| Formula | Case | Theory | A_iso(¹³C) [MHz] | Dipolar ¹³C hyperfine coupling constant T (A∥ = a_iso + 2T) [MHz] | Atomic spin population (Voronoi partitioning) [electrons] | Local s-channel spin population (PAW-sphere projection) [electrons] | p-projected spin magnetization within the atom's PAW sphere [electrons] |
|---|---|---|---|---|---|---|---|
| 4H-SiC | Va_Si-O_i associate, 4H polytype, charge -1, spin 1/2, on the hexagonal site of Si, about Cs symmetry, nucleus: C with 4 Si at 1.87 to 1.89 Å, 2.87 Å from the atom with the most spin, mean of 2 alike | HSE06 | 20.4 | 3.34 | 0.033 | 0.004 | 0.016 |